Computed values

Y3Zr9Pt9Au3Sb16 (R3) / HSE06 / computed energy band gap: 0.99 eV
Bi2(SeO3)2(SeO4) (C2/c, monoclinic) / HSE06 / computed energy band gap: 5.10 eV